DFT-PBEsol gives orthorhombic Ti2TaMoSi4 (space group Pmm2) a formation energy per atom of -0.5 eV atom⁻¹.
PBE+D3(BJ) gives SnZn4O5 (space group R3m) (remark: doubtful: it includes the strain energy of another functional's geometry) a formation energy per atom of -1.3 eV atom⁻¹.
MACE-MPA-0 (machine-learned potential) gives SnSi3S8 (space group Pmmm) a formation energy per atom of -0.2 eV atom⁻¹.
DFT-PBE predicts that monoclinic PdNiGeSi (space group Pm) has a formation energy per atom of -0.4 eV atom⁻¹.
DFT-PBEsol gives trigonal TiW3C2N2 (space group P3m1) a formation energy per atom of -0.6 eV atom⁻¹.
DFT-PBEsol predicts that eta2-AlCu (space group C2/m) (initial space group P-1) has a formation energy per atom of -0.2 eV atom⁻¹. Experiment gives it a formation enthalpy of -39.9 kJ/mol (η2).
PBE+D3(BJ) gives hexagonal V2TaMoS8 (space group P-6m2) a formation energy per atom of -1.0 eV atom⁻¹.
MACE-MPA-0 (machine-learned potential) predicts that rhombohedral TiNbC2 (space group R-3m) has a formation energy per atom of -0.7 eV atom⁻¹.
DFT-PBE gives monoclinic Ni2CdZnO4 (space group Cm) (remark: not the ground state) a formation energy per atom of -0.8 eV atom⁻¹.
SevenNet-0 (machine-learned potential) gives rhombohedral Cs4NiAs2Cl12 (space group R-3m) a formation energy per atom of -1.3 eV atom⁻¹.
DFT (LDA) gives PdAuSn6Bi2 (space group P2) a formation energy per atom of -0.1 eV atom⁻¹.
PBE+U gives pseudobrookite ferric titanate a formation energy per atom of -2.4 eV atom⁻¹. Experiment gives it a formation enthalpy of -1753.5 kJ/mol (pseudobrookite, 298 K).
BLYP predicts that rhombohedral SrHgF3 (space group R3c) (remark: doubtful: it includes the strain energy of another functional's geometry) has a formation energy per atom of -2.6 eV atom⁻¹.
PET-OMat-S (machine-learned potential) predicts that hexagonal VSiC2 (space group P63mc) has a formation energy per atom of 0.1 eV atom⁻¹.
SevenNet-0 (machine-learned potential) gives LiSrLaSn3O9 (space group P3m1) a formation energy per atom of -2.1 eV atom⁻¹.
DFT (LDA) predicts that rhombohedral LaInSeTe (space group R3m) (remark: doubtful: it includes the strain energy of another functional's geometry) has a formation energy per atom of -1.1 eV atom⁻¹.
DFT (LDA) predicts that tetragonal Hg4SeSTe2 (space group P4/mmm) has a formation energy per atom of -0.1 eV atom⁻¹.
DFT-PBEsol gives tetragonal Sc2InAlN4 (space group P4/mmm) a formation energy per atom of -1.2 eV atom⁻¹.
LAK predicts that Bi2RuAlO6 (space group R-3) (remark: doubtful: it includes the strain energy of another functional's geometry) has a formation energy per atom of -1.7 eV atom⁻¹.
DFT-PBE gives monoclinic FeGa13 (space group C2/m) (remark: doubtful: it includes the strain energy of another functional's geometry) a formation energy per atom of 0.0 eV atom⁻¹.
DFT-PBE predicts that β-platinum dioxide has a formation energy per atom of -0.5 eV atom⁻¹. In experiments on PtO2 (phase not stated), the formation enthalpy is -134 kJ/mol, or -0.464 eV/atom (298 K).
DFT-PBEsol gives orthorhombic MgLaLuGe2 (space group Cmmm) a formation energy per atom of -0.8 eV atom⁻¹.
MACE-MPA-0+D3(BJ) (machine-learned potential) predicts that berlinite aluminum phosphate has a formation energy per atom of -2.8 eV atom⁻¹. In experiments on it, the formation enthalpy is -1733.4 kJ/mol (berlinite, 298.15 K).
rev-vdW-DF2 predicts that hexagonal Zn6GaSb (space group P-6m2) (remark: doubtful: it includes the strain energy of another functional's geometry) has a formation energy per atom of 0.1 eV atom⁻¹.
DFT (LDA) predicts that Ta6HfC7 (space group Immm) (remark: doubtful: it includes the strain energy of another functional's geometry) has a formation energy per atom of -0.8 eV atom⁻¹.
DFT-PBE predicts that VCoGe (space group P63/mmc) has a formation energy per atom of -0.2 eV atom⁻¹.
DFT-PBE predicts that Cs4PCl (space group P-6m2) has a formation energy per atom of -0.7 eV atom⁻¹.
PET-MAD-S 1.6+D3(BJ) (machine-learned potential) gives monoclinic GaAlAs2 (space group Cm) (Cm ordered phase) a formation energy per atom of -0.5 eV atom⁻¹.
BLYP gives tetragonal PbRu2HfO6 (space group P4/mmm) (remark: doubtful: it includes the strain energy of another functional's geometry) a formation energy per atom of -1.2 eV atom⁻¹.
PBE+U predicts that Ba6Y2Co4O15 (space group C2) has a formation energy per atom of -2.7 eV atom⁻¹.
PBE+U predicts that Li2FeS2O8 (space group P21/c) has a formation energy per atom of -2.1 eV atom⁻¹.
DFT-PBEsol gives monoclinic HfW2VO8 (space group P2/m) a formation energy per atom of -2.4 eV atom⁻¹.